Simulation summary

bare Si0.5Ge0.5(100), with buckled dimers (p(2×2)), surface Ge atom (bonded to Si and 2 Ge, and to Si of the adsorbate; 0.4 Å below the adsorbate-free surface's top heavy atom) beside intact adsorbed Si2Cl6, coverage 0.82 per nm² | r2SCAN+rVV10 (remark: one random arrangement of the alloy; at best metastable, as a reacted form is lower) | d_Ge-Si: 2.45 Å | d_min(Ge–Ge): 2.45 Å | longest Ge–Ge bond length: 2.46 Å | Ge–Si(ads) bond length: 2.42 Å